{"compound": "the gas-phase dissociative ionization e⁻ + Sb(SiH3) → Sb + SiH3⁺ + 2 e⁻", "method": "CCSD(T)//ωB97X-D3(BJ)", "remark": "not checked against measurements", "thermochemical threshold energy at 0 K [eV]": 10.16}
{"compound": "SiMeCl3 adsorbed on bare W(110)", "system": "coverage 0.88 per nm², reacted: split into SiCH3 (on W) and 3 × Cl (on W), 3 Si-Cl bonds opened", "method": "vdW-DF2", "remark": "the same calculation in r2SCAN+rVV10 missed its lab check; other products may be lower", "reactive adsorption energy from the gas (negative if exothermic) [eV]": -3.60}
{"compound": "interstitial H near the interface of Si0.75Ge0.25 on Si(001) with the Si0.75Ge0.25 coherently strained", "system": "4.1 Å into the Si0.75Ge0.25 from interface 1, bonded to 1 Ge + 1 Si at charge +1, bonded to 1 Si at charge -1, Fermi level at the VBM of Si0.75Ge0.25, against H2 molecules", "method": "HSE06", "remark": "one site in one model; not checked against measurements", "formation energy (charge +1) [eV]": 1.10, "formation energy (charge 0) [eV]": 1.77, "formation energy (charge -1) [eV]": 2.03}
{"compound": "AlN(0001), with NH2 on three in four of the top Al atoms and NH3 on the rest, after replacing 3.0 NH2 per nm² by Cl", "system": "reaction NH2(surface) + 1/2 Cl2(g) → Cl(surface) + 1/2 N2(g) + H2(g), 1.00 nm² cell", "method": "r2SCAN+rVV10", "remark": "not checked against measurements; the polar slab has an unscreened field", "mean reaction energy (from zero up to this coverage) [eV]": -0.97}
{"compound": "HfSiO4 in non-crystalline form", "system": "one N2 molecule, deepest energy well in a single cell, centered 2.74 Å from the closest atom of the undisturbed matrix, with a closest contact of 2.69 Å between N and O", "method": "rev-vdW-DF2 on r2SCAN+rVV10 geometries", "remark": "not checked against measurements; a learned potential made the glass", "solution energy (from the free gas, negative if bound) [eV]": 0.10}
{"compound": "excess Ga atom dissolved in fluorosilicate glass (SiOF) at 7% F", "system": "charge state 0, averaged over the lowest-energy site in each cell", "method": "DD-PBE0 on r2SCAN geometries", "remark": "not checked against measurements; the glass is a bond-switching model", "solution energy (against a free Ga atom) [eV]": 0.01}
{"compound": "gas-phase ion-pair formation e⁻ + VO(OMe) → VO⁺ + OCH3⁻ + e⁻", "method": "ωB97M-V//ωB97X-D3(BJ)", "remark": "not checked against measurements", "thermochemical threshold energy at 0 K [eV]": 9.75}
{"compound": "perovskite CaHfO3", "system": "(110) film at +2% biaxial strain, space group Pnma, pseudocubic axes a ≤ b, single domain at 0 K and fixed strain", "method": "PBEsol", "remark": "not checked against measurements", "lowest principal static permittivity": 25.5, "middle principal static permittivity": 26.5, "highest principal static permittivity": 60.6}
{"compound": "one additional O atom incorporated in an amorphous Ti35Al15N50 matrix", "system": "mean over cells, most stable site half filled in equilibrium with ideal triplet O2 gas", "method": "r2SCAN", "remark": "not checked against measurements; a most stable site has a host atom moved to another place, and a lower one may have been missed; a learned potential made the glass", "log10 of the gas pressure in bar (25 °C)": -168.3, "log10 of the gas pressure in bar (100 °C)": -132.5, "log10 of the gas pressure in bar (400 °C)": -69.3}
{"compound": "the aqueous cleavage of the Si-O bond of Si(CH3)3-OSiH3 (a cluster model of a low-k organosilicate) by HF", "system": "3 further explicit waters, etchant at 1 mol/L, associative path", "method": "r2SCAN-D4/SMD//B3LYP-D4", "remark": "this method missed its lab check; the change with temperature is unreliable", "log10 of the Eyring rate per bond in s⁻¹ (80 °C, 1 mol/L of etchant)": -3.8}
{"compound": "amorphous InGaZnO4", "system": "Zn atom (bonded to 5 O; 3.52 Å from the defect) at interstitial H (charge -1; as H on metal; nearest metals Zn at 1.7 Å, In at 1.8 Å, Ga at 2.9 Å, Zn at 3.0 Å and In at 3.2 Å)", "method": "LAK on r2SCAN geometries", "remark": "such values missed their lab check; a learned potential made the glass; usually not the lowest form at this charge; includes a lasting rearrangement of the glass", "quadrupole coupling C_Q of ⁶⁷Zn [MHz]": 12.7}
{"compound": "[Cu(SO4)2(H2O)4]²⁻(aq)", "system": "octahedral, doublet, ligand bound by 2 sulfuryl O; ligand, in any protonation state: sulfate", "method": "B3LYP-D4/C-PCM with no outer waters", "O-H bond length of the most positive H [Å]": 0.970, "zero-point energy [kJ/mol]": 351.3, "coordination number of Cu": 6}
{"compound": "a rearranged form of bare β-Ga2O3(010), after replacing 2.9 O per nm² by 2 F each", "system": "1.37 nm² cell", "method": "r2SCAN+rVV10", "remark": "a rebuilt layer, which a real surface needn't reach", "shift of the vacuum level from the unmodified surface (against the potential deep in the slab) [eV]": -0.91}
{"compound": "reaction Me-amd* → CH3NC(CH3)NCH2* + H* on Ni/Si-terminated NiSi(111)", "system": "Me-amd: N,N'-dimethylacetamidinate", "method": "r2SCAN+rVV10//rev-vdW-DF2", "remark": "not checked against measurements", "reaction energy (each species adsorbed separately) [eV]": -0.18}
{"compound": "Cu2Al3", "space_group": "P-3m1, no. 164", "system": "migration of a lattice Al atom into a neighboring V_Al site, migration path within the Al 2d sublattice, length 2.8 Å, fractional vector [0.33, 0.67, 0.3]", "method": "PBEsol + a wind-force scattering model", "remark": "the same calculation in r2SCAN missed its lab check", "electron-wind coefficient K, the wind's effective charge times the resistivity (negative if pushed along the electron flow) (current along the jump) [μΩ cm]": -66}
{"compound": "Cl/Si(100)-(2×1) with Cl-Si-Si-Cl dimers", "system": "etch step (*Si)2(*SiCl)SiCl + HCl(g) → (*Si)2SiCl2 + *SiHCl (HCl breaking the Si-Si dimer bond; biaxially strained by -2%), computational cell spanning 1.14 nm² in the surface plane", "method": "transition-state theory on HSE06-D3(BJ)//r2SCAN+rVV10", "remark": "r2SCAN+rVV10 missed its lab check on barriers", "log10 of the rate of crossing the barrier in s⁻¹ (from the gas at 1 Torr, per free site, 25 °C)": -27.4, "log10 of the rate of crossing the barrier in s⁻¹ (from the gas at 1 Torr, per free site, 250 °C)": -14.6, "log10 of the rate of crossing the barrier in s⁻¹ (from the gas at 1 Torr, per free site, 600 °C)": -7.7, "log10 of the rate constant of crossing the barrier in s⁻¹ (from the adsorbed state, 25 °C)": -21.7, "log10 of the rate constant of crossing the barrier in s⁻¹ (from the adsorbed state, 250 °C)": -7.9}
{"compound": "a-In–Ga–Zn–O with cation ratio In:Ga:Zn = 5:1:3", "system": "Zn atom (bonded to 4 O; 2.77 Å from the defect) at interstitial H (charge -1; as H on metal; nearest metals In at 2.0 Å, In at 2.1 Å, In at 2.3 Å, Zn at 2.8 Å and Ga at 3.4 Å)", "method": "r2SCAN", "remark": "such values missed their lab check; a learned potential made the glass; usually not the lowest form at this charge", "quadrupole coupling C_Q of ⁶⁷Zn [MHz]": 22.0, "field-gradient asymmetry η": 0.30}
{"compound": "bare TiN(100) surface", "system": "N atom (in C9H24HfN3; bonded to 2 C and Hf, and to Ti of the surface; one of 2 alike) of the adsorbed product of the step Hf(NEtMe)4 → Hf(NEtMe)3* + NEtMe*, adsorption density 0.86 nm⁻²", "method": "r2SCAN on r2SCAN+rVV10 geometries", "remark": "the product may have lower forms", "Bader charge of N (ground state) [e]": -1.31, "range of the initial-state N 1s shifts over the like atoms (highest less lowest) [eV]": 0.15}
{"compound": "gas-phase proton-transfer reaction Co(CH2CHCH2)(CO)3 + N2H4 → Co(NH2NH)(CO)3 + CH3CHCH2", "method": "PBE0-D3(BJ)//ωB97X-D3(BJ)", "remark": "the same calculation in ωB97M-V missed its lab check on transition metals' reaction enthalpies", "reaction enthalpy at 298 K [kJ/mol]": 32.8}
{"compound": "amorphous SiO2 with a surface OH density of 4.1 nm⁻²", "system": "etch step (*O)2SiF2 + H2S(g) → (*O)SiF2(SH) + *OH (H2S breaking the Si-O back bond; once the site has reacted with 1 HF), Si center, neighbors before reaction F (1.57 Å), F (1.58 Å), O (1.60 Å) and O (1.61 Å), scission of the 1.61 Å bond, 1.45 nm² cell", "method": "RPBE//r2SCAN+rVV10", "remark": "r2SCAN+rVV10 missed its lab check on barriers; one patch of a glass that a learned potential made; one site of one small amorphous model; the surface is metastable, as it has a lower form", "activation barrier (from the adsorbed state) [eV]": 1.83, "transition-state energy (relative to the separated reactants) [eV]": 1.73, "reverse barrier [eV]": 1.32}
{"compound": "bond-breaking step that turns adsorbed SiFI2 into adsorbed SiI2 plus fluorine adatom on Co/Si-terminated CoSi(100)", "method": "harmonic transition-state theory on RPBE//rev-vdW-DF2", "log10 of the forward rate constant in s⁻¹ (200 °C)": -4.8, "log10 of the forward rate constant in s⁻¹ (300 °C)": -1.7, "log10 of the forward rate constant in s⁻¹ (400 °C)": 0.5, "log10 of the backward rate constant in s⁻¹ (300 °C, per site at unit coverages)": -0.2}
{"compound": "gas-phase dissociative electron attachment e⁻ + SiMe(OEt)2 → Si(OEt)2 + CH3⁻", "method": "ωB97M-V//ωB97X-D3(BJ)", "remark": "not checked against measurements", "thermochemical threshold energy at 0 K [eV]": 1.52}
{"compound": "clean (0001) surface of cobalt", "system": "reaction Hf(NMe2)4 → Hf(NMe2)3* + NMe2* (Hf(NMe2)4 = tetrakis(dimethylamido)hafnium) at a full inhibitor layer of 3-hexyne (bound by hexyne → C6H9* + ½ H2; 3.4 per nm²), cell footprint 1.47 nm²", "method": "r2SCAN+rVV10", "remark": "not checked against measurements; from a constrained structure, not a true saddle", "transition-state energy (relative to the separated reactants) [eV]": 2.72, "activation barrier (from the adsorbed state) [eV]": 3.47}
{"compound": "monoclinic HfO2", "space_group": "P21/c", "system": "Au on Hf's site, charge 0, spin 1/2, about C1 symmetry, nucleus: Hf with 7 O at 2.07 to 2.16 Å, 2.07 Å from the atom with the most spin", "method": "HSE06", "remark": "this charge is never the stable one; the isotropic part lacks core polarization", "principal ¹⁷⁷Hf hyperfine value (smallest in size) [MHz]": -22.5, "principal ¹⁷⁷Hf hyperfine value (middle in size) [MHz]": -24.2, "principal ¹⁷⁷Hf hyperfine value (largest in size) [MHz]": -24.7}
{"compound": "adsorbed CH on tetragonal MoSi2(112) (Si termination, Si precoverage 7.3 nm⁻²)", "system": "1.24 nm² of surface per periodic cell", "method": "rev-vdW-DF2", "remark": "the search may have missed a lower arrangement of the layer", "net Bader charge on the adsorbate [e]": -1.94, "work function change on adsorption [eV]": -0.15, "highest harmonic wavenumber of the adsorbate [cm-1]": 3009}
{"compound": "R3m InGaZnO4 with Hf substituted for 6.25% of the Ga atoms (7.7×10²⁰ cm⁻³)", "system": "periodically doped crystal, Ga and Zn segregated by layer, neutral dopants, cell held at the pristine r2SCAN size and shape, no spin-orbit interaction", "method": "LAK on r2SCAN geometries", "remark": "the same calculation in HSE06 missed its lab check", "calculated change in the band gap (undoped host with as many electrons in jellium) [eV]": 0.010, "rise of the absorption edge (undoped host with as many electrons in jellium) [eV]": 0.990, "optical effective mass (undoped host with as many electrons in jellium) [m_e]": 0.393, "unscreened plasma energy (undoped host with as many electrons in jellium) [eV]": 1.64}
{"compound": "CHCCCHO/Mo(110) adsorption system", "method": "r2SCAN+rVV10//rev-vdW-DF2", "remark": "the same calculation in rev-vdW-DF2 missed its lab check", "formation energy (against CH4(g), H2O(g) and H2(g)) [eV]": 3.23}
{"compound": "Hf2S", "space_group": "P6_3/mmc, no. 194", "system": "cell and coordinates from the r²SCAN meta-GGA", "method": "r2SCAN + spin-orbit coupling", "ballistic conductance per area (across the (0001) plane) [×10¹⁵ S/m²]": 0.261, "ballistic conductance per area (across the (10-10) plane) [×10¹⁵ S/m²]": 0.301, "ballistic conductance per area (across the (11-20) plane) [×10¹⁵ S/m²]": 0.304, "ballistic conductance per area (across the (10-11) plane) [×10¹⁵ S/m²]": 0.304}
{"compound": "Mo(NH3)F3* decomposition to Mo(NH3)F2* + F* over Mo/N-terminated β-Mo2N(001)", "method": "rev-vdW-DF2", "remark": "this method puts whole depositions too far uphill", "reaction energy (each species adsorbed separately) [eV]": -0.08}
{"compound": "free pair of neutral palladium and iridium atoms", "system": "lowest electronic state found, unrestricted calculation", "method": "scalar-relativistic r2SCAN", "net number of unpaired spins (1.5 Å apart)": 3, "net number of unpaired spins (1.6 Å apart)": 3, "net number of unpaired spins (1.8 Å apart)": 3, "net number of unpaired spins (2 Å apart)": 3, "net number of unpaired spins (2.2 Å apart)": 3}
{"compound": "amorphous Ta2O5 with 4.7 OH/nm²", "system": "reaction O-H* + Ru(EtCp)2 → O-Ru(EtCp)* + EtCpH (Ru(EtCp)2 = bis(ethylcyclopentadienyl)ruthenium) at a full inhibitor layer of butylphosphonic acid (bound by BuPO3H2 + OH* → PC4H10O3* + H2O; 4.7 per nm²), less one molecule per cell,, cell footprint 1.27 nm²", "method": "ωB97M-V//r2SCAN+rVV10", "remark": "not checked against measurements; from a constrained structure, not a true saddle; one patch of a glass that a learned potential made; the reference layer relaxed to a lower form; the slab has a lower form", "transition-state energy (relative to the separated reactants) [eV]": 2.08, "activation barrier (from the adsorbed state) [eV]": 2.96, "shift of the transition-state energy by the inhibitor (inhibited less uninhibited surface, each at its best site) [eV]": 1.84}
{"compound": "reaction CoOCl(g) + e⁻ → CoCl(g) + O⁻(g)", "method": "CCSD(T)//ωB97X-D3(BJ)", "remark": "not checked against measurements; some of this molecule's thresholds have a large triples correction; spin-contaminated", "thermochemical threshold energy at 0 K [eV]": 3.18}